Computed values

Formula, Symmetry, Case, Theory, Surface energy σ [J/m^2]
layered perovskite Sr2MoO4, I4/mmm, (101) surface, r2SCAN, 1.23
PaPt₂Al, P6₃/mmc, (0001) face, r2SCAN, 1.82